With PET-OMat-S (machine-learned potential), we obtain for orthorhombic Ag5PS4I2 in Amm2 ((001) biaxial strain, ε = +1%) a cell volume per atom of 25.0 A^3/atom.

Calculations on rhombohedral V5C2N3 in R-3m (at the lattice parameters of Nb5C2N3) with DFT (PBE) yield a theoretical E_gap of 0.00 eV.

Calculations on CsCl-type AgY with r2SCAN meta-GGA yield an electronic DOS in a window of about ±0.2 eV centered on the Fermi energy of 0.596 states/eV per atom and an average Fermi velocity of 6.012 10⁵ m/s.

With DFT (PBE), we obtain for hexagonal Ni4Bi3Sb in P-6m2 an electronic DOS in a window of about ±0.2 eV centered on the Fermi energy of 0.713 states/eV per atom.

With HSE06 hybrid DFT, we obtain for a sheet of GeBi2Se2Te2 (remark: doubtful: the step to a band edge, which was taken from another method's bands, may not hold here) a theoretical E_gap of 0.32 eV.

With optB88-vdW, we obtain for antiperovskite La3InN ((001) biaxial strain, ε = -1%) a min. optical phonon freq. at Γ (imag. as negative) of 77.58 cm-1.

Calculations on cubic LuLaFe4 in F-43m with DFT (PBEsol) yield a cell volume per atom of 15.5 A^3/atom.

Calculations on FeRu in Pm-3m with PW91 yield a magnetic moment per atom of 1.43 μB/atom.

With DFT (PBEsol), we obtain for cubic CuAg2Sn in Fm-3m a min. optical phonon freq. at Γ (imag. as negative) of 96.38 cm-1.

Calculations on rammelsbergite (NiAs2) in Pnnm (+3.6% uniaxial strain along [010], other dimensions held) with DFT (PBEsol) (remark: without LO-TO splitting) yield a top zone-centre optical mode of 264 cm-1.

Calculations on trigonal InGa5N6 in P3m1 ((0001) biaxial strain, ε = +3%) with r2SCAN meta-GGA yield a conduction-band effective mass of 0.13 m0.

With DFT (PBEsol), we obtain for t-zirconium oxide (+1.2% axial strain in the [110] direction) a min. optical phonon freq. at Γ (imag. as negative) of 103.8 cm-1, a relative permittivity εr (electronic contribution, averaged over directions) of 5.601 and a directionally averaged long-wavelength refractive index of 2.367. In experiments on ZrO2 (tetragonal, P42/nmc), the refractive index is 2.05 (film, visible region, approximate). In experiments on unstrained ZrO2 (tetragonal, P42/nmc), the electronic permittivity is 4.9 (orientation average).